## orthorhombic Ti2NbB4 (Imm2)
a learned potential, quasi-harmonic to first order, on a structure that the potential relaxed and DFT didn't results
thermal expansion along c at 300 K by a learned potential: 4.7 10⁻⁶/K